Relaxed structures from a DFT study of interstitial Ga near the interface of amorphous HfO2 on amorphous In3GaZn2O8

They can include metastable forms and reference structures, such as a clean host or a free molecule. Learned potentials proposed many of the starting structures, and made any amorphous part.

A periodic cell (Ga11Hf40In30O160Zn20, net moment 1 μB), relaxed in r2SCAN:
261
Lattice="11 0 0 0 11 0 0 0 26.6804" pbc="T T T"
Ga 2.093 5.893 0.016
O 4.062 5.601 0.281
In 1.608 9.203 0.269
O 4.792 0.031 0.547
O 3.42 8.218 0.676
Ga 0.619 3.826 0.833
In 9.565 1.645 0.86
O 10.412 5.323 0.919
O 0.829 1.979 1.013
Zn 5.098 1.827 1.181
O 0.168 7.862 1.156
O 7.38 9.63 1.423
O 6.865 5.233 1.472
O 8.752 7.263 1.537
Zn 6.854 7.365 1.46
In 9.596 9.288 1.823
In 4.83 9.48 1.933
O 0.778 10.146 1.996
Ga 0.688 6.29 2.213
In 3.735 6.487 2.18
In 8.796 5.218 2.342
Zn 7.257 0.331 2.359
In 1.866 0.89 2.384
O 9.255 0.314 2.455
O 6.532 2.228 2.522
O 1.355 4.345 2.514
O 3.617 2.101 2.551
Zn 5.905 4.025 2.619
O 9.34 3.16 2.711
O 5.381 7.596 2.808
O 3.168 10.27 3.106
O 2.054 7.092 3.23
O 4.513 4.968 3.51
Zn 3.023 3.647 3.584
O 10.452 5.97 3.634
O 5.846 10.609 3.553
In 1.553 9.023 3.758
Zn 4.355 0.754 3.889
O 10.282 9.078 3.924
Zn 7.915 2.422 3.955
O 0.693 1.512 4.127
In 0.025 3.73 4.095
O 7.82 5.565 4.229
In 10.068 0.161 4.488
In 5.786 6.56 4.726
In 9.265 7.375 4.725
O 8.103 0.669 4.933
O 7.296 8.048 4.946
O 1.907 3.746 5.196
In 6.699 9.923 5.378
O 3.571 1.408 5.455
O 7.076 3.07 5.638
O 9.782 3.748 5.709
O 3.893 6.899 5.763
O 1.882 9.046 5.816
Ga 8.049 4.658 5.885
In 1.607 1.614 6.175
In 2.676 5.29 6.401
O 6.285 5.44 6.407
O 4.766 9.743 6.38
O 10.866 0.208 6.462
O 9.894 8.064 6.58
Ga 3.437 8.453 6.639
Ga 4.258 0.461 6.893
In 7.674 1.447 6.937
Zn 5.51 3.56 6.927
Zn 0.351 9.287 6.958
O 7.526 10.382 7.233
O 5.605 1.573 7.433
O 8.78 5.432 7.451
O 0.993 5.655 7.498
O 3.839 4.176 7.633
In 10.546 4.101 7.732
O 2.715 0.469 7.855
O 0.862 2.424 7.988
Ga 9.125 7.181 7.952
O 9.091 2.362 8.099
Zn 6.498 6.034 8.203
In 10.414 0.669 8.539
O 3.023 8.136 8.461
O 6.386 4.057 8.834
O 7.524 7.638 8.769
O 0.552 9.81 8.864
Zn 1.391 6.762 9.04
In 7.06 9.755 9.137
O 10.371 7.079 9.305
Zn 5.444 1.337 9.44
Zn 2.155 2.106 9.4
In 2.661 10.018 9.448
O 4.924 10.42 9.617
O 7.304 1.162 9.743
In 4.399 4.466 9.662
O 9.115 10.068 9.743
In 8.046 3.34 9.795
O 10.036 4.302 9.832
O 5.368 6.41 9.801
O 4.033 2.459 9.953
O 2.698 5.696 10.211
Ga 10.533 8.842 10.279
O 10.476 1.276 10.512
In 3.774 7.433 10.623
O 1.288 7.963 10.74
O 2.32 0.562 10.766
Ga 9.783 5.97 10.813
In 7.004 7.12 11.084
O 1.682 3.058 11.211
O 7.997 5.306 11.197
O 6.6 9.142 11.163
In 8.607 0.583 11.266
O 9.152 7.717 11.368
In 10.64 3.099 11.63
O 3.482 9.189 11.617
Ga 5.107 10.165 11.597
O 8.528 2.716 11.8
Zn 0.774 0.419 11.852
In 3.576 1.976 11.988
O 4.077 4.131 12.091
In 2.068 4.905 12.088
O 10.841 9.73 12.09
O 10.889 5.305 12.186
O 5.438 0.922 12.26
O 5.275 6.871 12.496
In 1.401 8.388 12.795
Zn 8.102 4.269 12.914
O 8.074 10.709 13.034
In 9.15 8.83 13.141
O 10.826 1.532 13.16
Ga 5.011 5.203 13.219
O 2.295 6.533 13.443
O 2.633 1.023 13.617
O 5.191 9.879 13.681
O 6.42 4.182 13.761
O 1.235 3.944 13.948
O 10.712 7.602 13.938
O 7.684 7.697 14.019
Zn 5.822 8.06 14.002
Hf 6.375 0.425 14.202
O 9.271 4.671 14.395
Hf 0.081 5.682 14.38
Zn 3.394 10.393 14.401
Zn 9.795 0.746 14.684
Hf 1.187 2.08 14.685
O 2.251 8.809 14.737
O 4.35 5.34 14.977
O 5.224 1.966 15.056
O 8.101 0.407 15.386
Hf 3.137 6.981 15.371
O 0.51 10.993 15.388
Zn 8.305 6.739 15.516
O 10.424 2.442 15.679
Hf 5.845 3.924 15.715
O 4.879 8.024 15.709
O 1.529 5.872 15.945
O 2.478 2.405 16.229
O 5.847 10.784 16.178
O 7.514 2.816 16.319
O 7 5.452 16.35
O 10.022 6.002 16.264
Hf 9.264 3.919 16.387
O 3.153 10.722 16.383
Hf 1.346 9.763 16.651
Hf 4.355 1.266 16.804
O 7.632 7.959 17.025
Hf 7.822 0.933 17.289
O 4.696 3.448 17.326
O 2.518 7.84 17.325
O 10.825 8.303 17.328
Hf 5.831 8.974 17.255
O 0.117 4.116 17.6
O 9.547 10.697 17.619
Hf 0.6 6.414 17.682
Hf 1.985 3.307 17.919
O 8.626 4.641 18.197
O 5.948 1.309 18.269
O 9.201 2.049 18.31
Hf 7.076 6.018 18.32
Hf 9.06 8.83 18.278
O 5.29 7.327 18.38
O 7.274 10.085 18.484
O 1.358 10.623 18.504
O 3.37 1.889 18.672
O 2.182 5.17 18.744
O 4.636 9.804 18.774
O 0.866 2.099 19.076
Hf 3.494 8.081 19.185
Hf 10.479 0.53 19.267
Hf 5.209 3.01 19.386
Hf 10.041 3.648 19.43
O 6.055 4.78 19.398
O 8.338 7.194 19.448
O 10.645 5.841 19.516
O 1.426 7.685 19.731
O 10.103 9.432 19.893
Hf 2.568 0.586 20.063
Hf 6.185 10.975 20.125
O 6.769 2.236 20.477
Hf 1.491 5.738 20.633
O 3.666 6.655 20.6
O 9.868 1.928 20.727
O 8.669 4.453 20.716
O 2.913 9.597 20.729
O 4.518 1.04 20.758
O 0.707 0.115 21.003
O 0.48 3.983 21.044
O 4.232 3.688 21.056
Hf 9.236 6.321 21.119
O 7.913 10.826 21.055
Hf 0.682 9.048 21.175
O 2.274 1.923 21.651
O 5.761 9.579 21.659
Hf 7.456 3.378 21.936
O 0.055 6.951 21.87
O 7.92 7.552 22.045
Hf 0.324 2.091 22.116
Hf 4.385 5.503 22.114
O 6.378 5.092 22.379
O 2.27 5.698 22.512
Hf 7.89 9.519 22.517
Hf 4.075 2.159 22.598
Hf 3.984 9.194 22.619
O 10.031 9.322 22.66
O 1.925 8.61 22.824
O 8.848 5.375 23.044
O 3.883 0.134 23.163
O 6.115 2.263 23.181
O 8.827 2.565 23.224
O 4.794 7.271 23.233
O 4.007 4.054 23.524
O 0.534 0.642 23.715
Hf 1.193 6.93 23.705
O 0.384 3.182 23.843
Hf 7.202 6.508 23.756
O 8.45 10.818 24.136
O 7.099 8.523 24.264
Hf 9.668 4.152 24.487
Hf 10.392 10.144 24.522
Hf 7.435 1.63 24.652
O 3.923 9.167 24.741
O 3.225 2.025 24.774
O 6.038 0.121 24.912
O 10.883 5.871 24.883
O 5.685 5.679 25.037
O 2.685 6.492 25.022
O 0.468 8.423 25.183
Hf 4.017 0.133 25.265
Hf 1.03 1.787 25.406
O 7.934 3.474 25.366
Hf 3.96 4 25.486
O 8.318 6.167 25.477
Hf 4.532 7.365 25.487
O 10.555 0.448 26.039
Hf 7.239 9.805 26.011
O 2.152 0.033 26.093
O 9.174 9.04 26.094
O 10.398 3.109 26.162
O 2.032 3.904 26.211
O 5.376 2.986 26.349
Zn 6.816 4.658 26.338
Hf 9.919 7.073 26.305
O 7.822 0.886 26.578
O 5.953 8.236 26.622

A periodic cell (Ga11Hf40In30O160Zn20, charge +2, net moment 1 μB), relaxed in r2SCAN:
261
Lattice="11 0 0 0 11 0 0 0 26.6804" pbc="T T T"
O 5.928 8.187 0.073
In 1.675 9.384 0.184
O 4.394 4.882 0.519
Ga 3.094 6.209 0.467
O 3.34 8.056 0.548
O 5.054 10.748 0.455
Ga 0.777 4.119 0.704
In 9.438 1.857 0.916
O 10.489 5.451 0.879
O 0.325 7.94 1.037
Zn 5.082 1.588 1.159
O 6.953 5.367 1.519
O 7.432 9.579 1.487
O 8.877 7.317 1.586
Zn 6.912 7.419 1.619
O 1.968 5.453 1.686
In 9.58 9.422 1.743
O 0.644 10.344 1.83
In 4.739 9.212 1.899
In 1.846 1.061 2.016
O 0.684 2.812 1.999
Zn 5.543 4.153 2.087
Zn 7.165 0.331 2.34
O 6.446 2.326 2.318
In 8.852 5.203 2.342
Ga 0.557 6.599 2.278
O 9.174 0.431 2.429
O 3.646 2.012 2.517
O 9.143 3.171 2.756
O 3.065 10.261 2.794
O 5.095 7.326 2.869
O 1.779 7.461 3.384
O 5.737 10.5 3.439
O 10.536 5.835 3.6
In 3.279 6.118 3.555
In 1.377 9.413 3.7
Zn 4.173 0.493 3.838
O 4.795 4.673 3.816
Zn 7.592 2.529 3.878
O 10.201 9.172 3.857
In 0.123 3.527 3.983
Zn 3.575 3.122 4.187
O 0.735 1.313 4.268
O 8.019 5.603 4.317
In 9.872 0.262 4.463
O 2.103 4.382 4.583
In 6.024 6.472 4.644
In 9.331 7.38 4.637
O 7.362 8.117 4.644
O 7.88 0.705 4.851
In 6.647 9.891 5.273
O 3.493 1.466 5.371
O 3.696 6.917 5.576
O 7.135 3.132 5.687
O 9.962 3.685 5.672
O 1.803 9.511 5.756
Ga 8.243 4.608 5.903
O 4.67 9.798 6.154
In 1.484 0.966 6.263
O 6.361 5.562 6.44
Ga 3.293 8.549 6.449
O 10.52 0.046 6.493
In 2.607 5.275 6.479
O 9.926 7.873 6.547
Ga 4.295 0.5 6.838
In 7.644 1.399 6.914
Zn 5.606 3.673 6.931
Zn 0.243 9.188 6.974
O 7.402 10.329 7.17
O 5.588 1.627 7.387
O 8.855 5.267 7.522
O 3.882 4.199 7.587
O 0.977 5.524 7.608
O 2.794 0.311 7.84
In 10.605 3.925 7.753
O 0.87 2.196 7.924
Ga 9.164 7.023 7.96
O 9.062 2.323 8.076
Zn 6.376 6.096 8.25
O 2.834 8.106 8.175
In 10.287 0.58 8.584
O 7.57 7.574 8.763
O 0.511 9.787 8.83
O 6.351 4.101 8.852
Zn 1.473 6.772 9.053
In 7.034 9.685 9.098
O 10.415 7.04 9.318
Zn 5.416 1.298 9.408
Zn 2.144 1.952 9.37
In 2.665 9.796 9.497
O 4.952 10.366 9.586
O 7.284 1.158 9.686
In 4.359 4.456 9.666
O 9.067 10.03 9.725
In 8.028 3.346 9.766
O 10.057 4.229 9.843
O 4 2.427 9.907
O 5.301 6.448 9.884
O 2.679 5.679 10.267
Ga 10.518 8.818 10.261
O 10.422 1.213 10.533
O 2.319 0.451 10.722
O 1.362 8.07 10.687
Ga 9.808 5.919 10.805
In 7.042 7.096 11.056
O 1.669 2.963 11.211
O 8.02 5.274 11.183
In 3.797 7.213 11.164
O 6.659 9.125 11.171
In 8.517 0.559 11.258
O 9.179 7.679 11.366
In 10.61 3.038 11.613
O 3.545 9.174 11.632
Ga 5.153 10.136 11.572
Zn 0.769 0.397 11.832
O 8.486 2.684 11.776
In 3.569 1.907 11.946
O 4.088 4.094 12.077
In 2.046 4.799 12.121
O 10.824 9.707 12.082
O 5.449 0.89 12.241
O 10.894 5.263 12.193
O 5.426 6.797 12.591
In 1.375 8.385 12.788
Zn 8.07 4.221 12.899
In 9.158 8.816 13.131
O 8.085 10.708 13.058
O 10.838 1.523 13.161
O 2.61 6.62 13.204
Ga 5.014 5.119 13.259
O 2.634 1.004 13.606
O 5.215 9.858 13.701
O 6.421 4.108 13.799
O 10.745 7.533 13.887
O 1.247 3.953 13.973
O 7.738 7.733 14.101
Zn 5.881 8.064 14.069
Hf 6.372 0.417 14.22
O 9.216 4.612 14.407
Hf 10.988 5.615 14.377
Zn 3.4 10.37 14.38
Zn 9.778 0.75 14.662
Hf 1.191 2.053 14.694
O 2.239 8.789 14.714
O 4.334 5.308 14.994
O 5.211 1.947 15.083
Hf 3.159 6.991 15.336
O 8.096 0.422 15.4
O 0.497 10.987 15.383
Zn 8.283 6.743 15.591
O 10.431 2.445 15.682
O 4.882 8.009 15.742
Hf 5.839 3.914 15.757
O 1.496 5.942 15.849
O 2.466 2.404 16.243
O 5.852 10.769 16.202
O 9.994 5.973 16.262
O 7.498 2.809 16.364
Hf 9.246 3.89 16.416
O 6.969 5.454 16.394
O 3.139 10.704 16.364
Hf 1.331 9.758 16.651
Hf 4.339 1.242 16.812
O 7.623 7.948 17.092
Hf 7.815 0.923 17.304
O 2.502 7.832 17.325
O 10.807 8.289 17.343
Hf 5.824 8.976 17.297
O 4.679 3.45 17.354
O 0.114 4.134 17.605
Hf 0.601 6.4 17.651
O 9.532 10.69 17.654
Hf 1.98 3.312 17.933
O 8.628 4.658 18.223
O 5.941 1.306 18.276
O 9.201 2.061 18.322
Hf 9.064 8.821 18.328
Hf 7.068 6.025 18.369
O 5.276 7.332 18.423
O 7.264 10.086 18.527
O 1.336 10.641 18.491
O 3.354 1.887 18.662
O 2.151 5.202 18.724
O 4.596 9.816 18.777
O 0.842 2.111 19.096
Hf 3.464 8.086 19.181
Hf 10.461 0.538 19.286
Hf 5.204 3.005 19.378
Hf 10.036 3.682 19.442
O 6.065 4.77 19.444
O 10.65 5.889 19.54
O 8.316 7.205 19.521
O 1.421 7.734 19.79
O 10.101 9.429 19.937
Hf 2.551 0.582 20.031
Hf 6.205 0.011 20.138
O 6.776 2.224 20.482
O 3.619 6.619 20.57
O 4.515 1.067 20.723
Hf 1.508 5.793 20.655
O 9.831 1.972 20.769
O 8.691 4.491 20.755
O 2.909 9.627 20.758
O 0.693 0.134 21.006
O 4.206 3.733 21.024
O 0.504 4.013 21.03
O 7.933 10.841 21.1
Hf 9.287 6.358 21.152
Hf 0.646 9.062 21.265
O 2.271 1.946 21.581
O 5.777 9.627 21.681
Hf 7.468 3.375 21.935
O 0.101 6.958 21.965
Hf 0.346 2.146 22.061
Hf 4.41 5.522 22.084
O 8.002 7.63 22.151
O 6.418 5.136 22.376
Hf 4.058 2.215 22.526
O 2.315 5.686 22.56
Hf 3.941 9.307 22.583
Hf 7.803 9.608 22.59
O 10.018 9.386 22.729
O 1.949 8.597 22.867
O 3.943 0.211 23.145
O 8.906 5.376 23.073
O 4.693 7.372 23.13
O 6.085 2.308 23.162
O 8.698 2.644 23.39
O 4.079 4.103 23.523
O 0.515 0.672 23.685
Hf 7.28 6.501 23.726
O 0.284 3.24 23.807
Hf 1.376 6.894 23.83
O 8.413 10.87 24.182
O 6.835 8.471 24.374
O 3.053 2.037 24.486
Hf 9.616 4.21 24.586
Hf 10.327 10.229 24.556
Hf 7.296 1.726 24.746
O 6.06 0.053 24.785
O 3.822 9.333 24.771
O 10.962 5.914 24.907
O 5.753 5.8 25.008
Hf 4.121 0.351 25.237
Hf 4.733 7.602 25.237
O 0.518 8.532 25.192
Hf 1.014 1.883 25.258
O 2.928 6.367 25.259
Hf 3.922 3.813 25.455
O 8.421 6.168 25.461
O 7.915 3.51 25.624
O 5.166 2.313 25.968
O 10.698 0.548 26.135
O 9.14 9.086 26.083
Hf 7.136 9.852 26.101
O 10.51 3.119 26.247
O 2.067 3.563 26.201
Zn 6.938 5.016 26.339
Hf 10.003 7.166 26.285
O 2.348 0.415 26.464
O 7.799 0.867 26.61

A periodic cell (Ga11Hf40In30O160Zn20, charge +2, net moment 1 μB), relaxed in r2SCAN:
261
Lattice="11 0 0 0 11 0 0 0 26.6804" pbc="T T T"
Ga 2.332 6.602 0.147
O 5.809 8.262 0.133
In 1.387 9.537 0.167
O 3.133 8.29 0.398
O 5.055 10.879 0.506
O 3.818 5.516 0.573
Ga 0.702 3.928 0.795
In 9.616 1.587 0.881
O 10.474 5.353 0.888
O 0.158 7.891 1.122
Zn 5.123 1.716 1.185
O 0.697 2.122 1.204
O 7.493 9.609 1.413
O 6.87 5.097 1.49
Zn 6.759 7.154 1.456
O 8.694 7.195 1.508
In 4.716 9.227 1.835
In 9.537 9.252 1.853
O 0.691 10.219 2.047
In 1.926 0.918 2.267
In 8.818 5.182 2.338
Ga 0.573 6.354 2.257
Zn 7.216 0.232 2.413
O 1.485 4.588 2.436
O 9.223 0.321 2.497
O 6.614 2.112 2.513
O 3.718 1.952 2.623
In 3.582 5.865 2.619
Zn 6 3.885 2.675
O 9.399 3.177 2.753
O 5.203 7.296 2.784
O 3.145 10.16 2.943
O 2.045 7.147 3.084
O 5.825 10.366 3.502
O 10.437 5.972 3.667
In 1.5 9.035 3.664
Zn 4.313 0.415 3.907
O 4.689 4.617 3.854
O 10.242 9.046 3.913
Zn 8.001 2.385 3.959
In 0.18 3.703 4.034
O 0.774 1.468 4.139
Zn 3.499 3.07 4.235
O 7.849 5.549 4.234
In 10.085 0.162 4.457
In 5.837 6.527 4.746
In 9.256 7.349 4.76
O 8.094 0.625 4.937
O 7.301 8.036 4.888
O 1.969 3.714 5.237
O 3.599 1.39 5.39
In 6.713 9.893 5.364
O 7.143 3.066 5.636
O 9.891 3.733 5.649
O 3.85 6.896 5.63
O 1.842 9.13 5.687
Ga 8.139 4.628 5.873
In 1.575 1.494 6.206
O 4.726 9.774 6.251
O 10.818 0.176 6.44
In 2.692 5.31 6.436
O 6.354 5.469 6.443
Ga 3.385 8.478 6.499
O 9.895 8.053 6.591
Ga 4.286 0.459 6.916
In 7.679 1.419 6.944
Zn 0.373 9.261 6.948
Zn 5.596 3.609 6.965
O 7.475 10.359 7.224
O 5.607 1.602 7.404
O 8.868 5.401 7.417
O 1.017 5.651 7.516
O 3.9 4.218 7.623
In 10.602 4.073 7.707
O 2.715 0.403 7.802
O 0.878 2.373 7.988
Ga 9.165 7.137 7.969
O 9.112 2.358 8.06
Zn 6.434 6.071 8.246
O 2.908 8.145 8.25
In 10.398 0.648 8.539
O 7.553 7.604 8.77
O 0.538 9.822 8.827
O 6.391 4.093 8.855
Zn 1.489 6.817 9.03
In 7.056 9.724 9.13
O 10.424 7.076 9.312
Zn 5.459 1.349 9.442
Zn 2.167 2.033 9.394
In 2.676 9.874 9.479
O 4.962 10.423 9.565
O 7.326 1.187 9.69
In 4.382 4.491 9.679
O 9.104 10.067 9.716
In 8.069 3.354 9.767
O 10.061 4.29 9.808
O 4.032 2.465 9.921
O 5.323 6.453 9.87
O 2.684 5.715 10.252
Ga 10.538 8.857 10.256
O 10.473 1.26 10.502
O 2.339 0.508 10.719
O 1.351 8.092 10.694
Ga 9.81 5.962 10.797
In 7.044 7.119 11.06
In 3.802 7.265 11.107
In 8.591 0.584 11.247
O 1.694 3.016 11.215
O 8.028 5.3 11.18
O 6.642 9.147 11.165
O 9.176 7.716 11.356
In 10.639 3.083 11.597
O 3.545 9.216 11.597
Ga 5.151 10.177 11.568
Zn 0.798 0.429 11.835
O 8.527 2.712 11.77
In 3.589 1.958 11.959
O 4.098 4.138 12.07
In 2.06 4.856 12.119
O 10.827 9.75 12.078
O 5.461 0.932 12.225
O 10.898 5.291 12.177
O 5.415 6.841 12.569
In 1.376 8.415 12.783
Zn 8.072 4.242 12.89
O 8.086 10.731 13.029
O 10.845 1.55 13.141
In 9.161 8.845 13.126
O 2.615 6.66 13.197
Ga 5.02 5.168 13.251
O 2.636 1.027 13.589
O 5.214 9.898 13.68
O 6.419 4.143 13.785
O 10.742 7.56 13.873
O 1.25 3.986 13.96
Zn 5.882 8.104 14.048
O 7.735 7.748 14.076
Hf 6.379 0.452 14.206
O 9.216 4.636 14.395
Hf 10.986 5.643 14.369
Zn 3.403 10.402 14.382
Zn 9.796 0.768 14.656
Hf 1.195 2.084 14.678
O 2.241 8.823 14.701
O 4.328 5.338 14.982
O 5.203 1.97 15.064
Hf 3.159 7.025 15.326
O 0.516 0.017 15.372
O 8.104 0.444 15.374
Zn 8.269 6.75 15.571
O 10.438 2.467 15.654
Hf 5.828 3.937 15.744
O 4.884 8.046 15.717
O 1.493 5.973 15.833
O 2.477 2.412 16.224
O 9.989 5.994 16.247
O 5.864 10.801 16.188
O 7.489 2.829 16.333
Hf 9.245 3.902 16.401
O 6.945 5.482 16.38
O 3.157 10.718 16.366
Hf 1.338 9.784 16.651
Hf 4.346 1.266 16.809
O 7.62 7.965 17.071
Hf 7.815 0.942 17.28
O 4.676 3.468 17.347
O 2.509 7.865 17.302
O 10.807 8.315 17.316
Hf 5.829 8.998 17.28
O 0.121 4.147 17.579
Hf 0.593 6.426 17.634
O 9.535 10.714 17.616
Hf 1.992 3.329 17.91
O 8.615 4.68 18.19
O 5.943 1.327 18.274
O 9.217 2.092 18.258
Hf 9.06 8.851 18.295
Hf 7.056 6.041 18.357
O 5.269 7.35 18.39
O 7.272 10.113 18.496
O 1.349 10.658 18.491
O 3.363 1.906 18.666
O 2.158 5.216 18.699
O 4.635 9.832 18.788
O 0.87 2.132 19.075
Hf 10.48 0.567 19.248
Hf 3.466 8.107 19.168
Hf 5.199 3.024 19.392
Hf 10.036 3.692 19.416
O 6.04 4.801 19.441
O 10.626 5.893 19.5
O 8.293 7.241 19.519
O 1.407 7.734 19.734
O 10.098 9.475 19.887
Hf 6.178 0.023 20.114
Hf 2.551 0.636 20.068
O 6.778 2.25 20.473
Hf 1.478 5.783 20.605
O 3.619 6.66 20.561
O 4.51 1.08 20.747
O 9.845 1.969 20.699
O 8.652 4.499 20.692
O 2.892 9.643 20.725
O 0.686 0.154 21.006
O 0.463 4.02 21.017
O 4.202 3.721 21.05
Hf 9.231 6.351 21.137
O 7.897 10.803 21.083
Hf 0.644 9.083 21.185
O 2.254 1.963 21.653
O 5.749 9.613 21.678
Hf 7.472 3.406 21.927
O 0.056 6.957 21.891
Hf 0.3 2.14 22.101
Hf 4.362 5.527 22.082
O 7.936 7.565 22.191
O 6.355 5.105 22.421
O 2.263 5.696 22.493
Hf 7.743 9.536 22.536
Hf 4.056 2.237 22.607
Hf 3.92 9.283 22.569
O 10.017 9.332 22.64
O 1.903 8.625 22.827
O 8.826 5.323 23.027
O 3.873 0.207 23.144
O 6.121 2.299 23.157
O 8.847 2.55 23.206
O 4.699 7.334 23.154
O 4.014 4.13 23.551
Hf 1.238 6.914 23.702
O 0.468 0.691 23.761
O 0.382 3.244 23.811
Hf 7.197 6.44 23.796
O 8.389 10.766 24.116
O 6.761 8.445 24.419
Hf 9.671 4.167 24.5
Hf 10.323 10.13 24.468
Hf 7.466 1.651 24.589
O 3.201 2.074 24.671
O 3.86 9.309 24.695
O 6.036 0.203 24.877
O 10.879 5.905 24.855
O 2.813 6.464 25.026
O 5.626 5.738 25.142
Hf 4.062 0.244 25.244
O 0.464 8.454 25.165
O 7.869 3.494 25.316
Hf 4.646 7.559 25.292
Hf 1.05 1.846 25.408
Hf 3.802 4.114 25.522
O 8.334 6.117 25.469
O 9.083 8.993 25.984
O 10.35 3.003 26.109
O 1.94 3.731 26.139
Hf 7.155 9.86 26.083
O 10.796 0.229 26.173
Hf 9.893 7.097 26.259
O 2.372 0.362 26.436
O 5.184 3.043 26.45
Zn 6.678 4.526 26.35
O 7.919 0.874 26.502
